Calculated properties

Formula & Symmetry & Method & N(EF) [per eV per atom] \\
\hline
Ti2MoGe2 & P4/mbm, No. 127 & r²SCAN & 0.32 \\
Mg2In5Ga2 & P-1, No. 2 & r²SCAN & 0.40 \\
Au5Al3 & P4/mmm, No. 123 & r²SCAN & 0.23 \\
CaMg9Ag3 & C2/m & r²SCAN & 0.45 \\
Fe2GeP & P2_1/c, No. 14 & r²SCAN & 0.51 \\
T1-Mo5Si3 & - & r²SCAN & 0.50 \\
ThCr2Si2-type PrCo2Si2 & - & r²SCAN & 0.50 \\
Ta2WFe & P4/mmm & r²SCAN & 0.63 \\